DFT results

Within DFT-r2SCAN, Au$_4$SnSb (space group No. 1) is found to have a reflectivity at 450 nm of 69 %, a reflectivity at 550 nm of 68 %, a reflectivity at 633 nm of 68 % and a reflectivity at 650 nm of 68 %.
ZnInSnCl$_5$ (space group No. 15) was studied in r2SCAN+rVV10, where its distance to the convex hull equals 75 meV atom⁻¹, its cohesive energy per atom equals 2.98 eV per atom, its theoretical density equals 3.37 g/cc and its energy of formation including the spin-orbit interaction equals -1.183 eV per atom.
Within DFT-r2SCAN, fergusonite YNbO4 (space group C2/c) is found to have a Bader partial charge averaged over Y sites of 2.31 e, a Bader partial charge averaged over Nb sites of 2.80 e and a Bader partial charge averaged over O sites of -1.28 e.
CsK$_2$CoH$_6$ (space group No. 148) was studied in DFT-r2SCAN, where its distance to the convex hull equals 37 meV atom⁻¹, its cohesive energy per atom equals 2.37 eV per atom and its theoretical density equals 2.97 g/cc.
FrTl(SeO$_4$)$_2$ (space group No. 148) was studied in DFT-r2SCAN, where its in-plane (ab) hole effective mass equals 6.2 m₀ and its c-axis hole mass m$_h$,c equals 4.9 m₀.
V3O4F2 (space group P21) was studied in r2SCAN+U, where its electron effective mass along the b axis equals 7.2 m₀, its electron effective mass m$_e$* at 2° to [10$\bar{1}$] equals 12 m₀ and its electron effective mass m$_e$* at 20° to [101] equals 19 m₀.
Cu$_2$CdSiS$_4$ (space group No. 31) was studied in DFT-r2SCAN, where its Bader partial charge averaged over Cu sites equals 0.54 e, its Bader partial charge averaged over Cd sites equals 0.96 e, its Bader partial charge averaged over Si sites equals 2.63 e and its Bader partial charge averaged over S sites equals -1.17 e.
Within DFT-r2SCAN, CrMn2Zn (space group Fm-3m) is found to have a calculated bandgap of 0.00 eV.
Ba$_6$PdAs$_2$N (space group No. 14) was studied in r2SCAN+rVV10, where its n(Ba 5p) per atom summed over filled states equals 6.0, its occupied Ba 5p band center relative to the Fermi level equals -14.20 eV, its n(Pd 4d) per atom summed over filled states equals 9.7, its occupied Pd 4d band center relative to the Fermi level equals -3.04 eV, its n(As 4s) per atom summed over filled states equals 1.8 and its occupied As 4s band center relative to the Fermi level equals -10.04 eV.
ordered CaGe$_{0.5}$Si$_{0.5}$ (space group No. 11) was studied in DFT-r2SCAN (remark: metallic, and in good metals electrons carry most of the heat), where its bulk-to-shear modulus ratio equals 1.36, its longitudinal acoustic velocity equals 5.88 km/s, its transverse speed of sound equals 3.58 km/s, its average elastic wave velocity v$_m$ equals 3.96 km/s, its Debye temperature θ$_D$ equals 407 K and its minimum lattice thermal conductivity κ$_{min}$ equals 0.87 W/(m K).
Ca2FePtO6 (space group C2/m) was studied in r2SCAN+U, where its elastic modulus c$_{44}$ equals 45.4 GPa, its elastic modulus c$_{55}$ equals 83.4 GPa, its elastic modulus c$_{66}$ equals 34.0 GPa, its elastic modulus c$_{15}$ equals -6.8 GPa, its elastic modulus c$_{25}$ equals -15.3 GPa and its elastic modulus c$_{35}$ equals -12.6 GPa.
Sc4Rh2PtGa (space group R-3m) was studied in DFT-r2SCAN, where its Bader partial charge averaged over Sc sites equals 1.58 e, its Bader partial charge averaged over Rh sites equals -1.65 e, its Bader partial charge averaged over Pt sites equals -1.95 e and its Bader partial charge averaged over Ga sites equals -1.08 e.
ScNi$_2$Sn (space group No. 194) was studied in DFT-r2SCAN, where its average Bader volume of Sc equals 10.8 Å^3, its average Bader volume of Ni equals 15.8 Å^3 and its average Bader volume of Sn equals 20.6 Å^3.
PrB$_3$O$_6$ (space group No. 15) was studied in DFT-r2SCAN, where its n(Pr 5d) per atom summed over filled states equals 1.1, its centroid of the occupied Pr 5d PDOS (E$_{VBM}$ = 0) equals -3.05 eV, its n(B 2p) per atom summed over filled states equals 1.1, its centroid of the occupied B 2p PDOS (E$_{VBM}$ = 0) equals -5.37 eV, its n(O 2p) per atom summed over filled states equals 4.9 and its centroid of the occupied O 2p PDOS (E$_{VBM}$ = 0) equals -3.12 eV.
LiInTeSe (space group No. 24) was studied in r2SCAN+rVV10 shifted to the HSE06 gap, where its refractive index for 589 nm light polarised parallel to the a-axis equals 2.77, its index of refraction along b at a wavelength of 589 nm equals 2.72 and its RI at 589 nm (along c) equals 2.73.
Within DFT-r2SCAN, HfCu4In (space group F-43m) is found to have a distance between nearest copper atoms of 2.47 Å, a minimum copper–indium bond distance d$_{min}$ of 2.91 Å and a minimum hafnium–copper bond distance d$_{min}$ of 2.91 Å.
Within r2SCAN+U, LiNiO$_2$ (space group No. 12) is found to have a spacing between the uppermost valence band and the next one of like spin of 1.01 eV.
Within r2SCAN+U, MgCr$_3$(SO$_4$)$_6$ (space group No. 146) is found to have a minimum sulfur–oxygen bond distance d$_{min}$ of 1.44 Å, a minimum chromium–oxygen bond distance d$_{min}$ of 1.90 Å and a minimum magnesium–oxygen bond distance d$_{min}$ of 2.03 Å.
Within DFT-r2SCAN, CoIr$_3$ (space group No. 44) is found to have an absorption cross section per particle volume (C$_{abs}$/V) for a small sphere immersed in water, 400 to 700 nm of 8.0 μm²/μm³ and an absorption cross section per particle volume (C$_{abs}$/V) for a small sphere immersed in water, 700 to 1350 nm of 2.9 μm²/μm³.
Measurements on NiAl2O4 (Fd-3m) find a refractive index of 1.875 (at 589 nm). NiAl2O4 (space group Cm) was studied in r2SCAN+U shifted to the HSE06 gap, where its long-wavelength refractive index equals 1.79, its clamped-ion dielectric permittivity ε(∞) equals 3.20, its index of refraction at 589 nm equals 1.81, its zero-frequency electronic birefringence Δn(0) equals 0.010, its birefringence Δn at 589 nm equals 0.011 and its constringence equals 54.
α-LiUO$_2$(AsO$_4$) was studied in DFT-r2SCAN, where its bulk-to-shear modulus ratio equals 2.07, its longitudinal acoustic velocity equals 3.77 km/s, its transverse speed of sound equals 2.05 km/s, its average elastic wave velocity v$_m$ equals 2.28 km/s, its Debye temperature θ$_D$ equals 282 K and its minimum lattice thermal conductivity κ$_{min}$ equals 0.75 W/(m K).
ZrCrSi (space group P4/nmm) was studied in DFT-r2SCAN, where its atomic volume equals 16.6 Å3/atom.
Within DFT-r2SCAN, Ni$_2$CuAl (space group No. 225) is found to have an absorption cross section per particle volume (C$_{abs}$/V) for a small sphere immersed in water, 400 to 700 nm of 26 μm²/μm³ and an absorption cross section per particle volume (C$_{abs}$/V) for a small sphere immersed in water, 700 to 1350 nm of 6.1 μm²/μm³.
C$_2$H$_4$N$_6$O (space group No. 34) was studied in r2SCAN+rVV10, where its main component V$_{zz}$ of the EFG tensor at O equals -14.6 ×10²¹ V/m², its quadrupole asymmetry parameter for oxygen equals 0.18, its magnitude of the O quadrupole coupling constant equals 9.04 MHz and its highest-frequency O NQR line equals 2.69 MHz.
Within r2SCAN+rVV10 shifted to the HSE06 gap, Rb2Pm2PaS6 (space group C2/m) is found to have a refractive index at 589 nm approximately along c* of 2.04, a real part of the refractive index at 589 nm with the electric field 4° off the a axis of 2.49 and an index of refraction along b at a wavelength of 589 nm of 2.66.
NaRuF5 (space group C2/c) was studied in DFT-r2SCAN, where its c-axis hole mass m$_h$,c equals 3.6 m₀.
AuSc$_4$SeS$_2$ (space group No. 10) was studied in DFT-r2SCAN, where its unscreened free-electron (Drude) plasma energy equals 3.28 eV, its lowest unscreened intraband plasma energy over electric-field directions equals 2.74 eV, its energy of the lowest-lying plasmon equals 17.22 eV, its −ε′/ε″ (633 nm) equals 0.25, its α$_s$ (opaque sample) equals 47 % and its luminous transmittance of a 10 nm thick film equals 41 %.
Within DFT-r2SCAN, Zr$_2$N (space group No. 166) is found to have a reflectivity at 450 nm of 42 %, a reflectivity at 550 nm of 48 %, a reflectivity at 633 nm of 52 % and a reflectivity at 650 nm of 52 %.
Y$_2$Ag$_3$ (space group No. 139) was studied in DFT-r2SCAN, where its Bader partial charge averaged over Y sites equals 1.63 e and its Bader partial charge averaged over Ag sites equals -1.09 e.
Within DFT-r2SCAN, Mg$_5$In$_6$Al (space group No. 71) is found to have an elastic modulus c$_{44}$ of 14.1 GPa, an elastic modulus c$_{55}$ of 20.2 GPa and an elastic modulus c$_{66}$ of 14.1 GPa.
La$_2$Pd$_3$ZnGe$_4$ (space group No. 115) was studied in DFT-r2SCAN, where its average imaginary part of the interband relative permittivity (800–2500 nm) equals 26.
Within DFT-r2SCAN, CrMnRh$_2$ (space group No. 123) is found to have an ε$_2$^inter(0.5 eV) of 50, an ε$_2$^inter(0.75 eV) of 55, an ε$_2$^inter(1 eV) of 41, an ε$_2$^inter(1.25 eV) of 42, an ε$_2$^inter(1.5 eV) of 35 and an ε$_2$^inter(2 eV) of 27.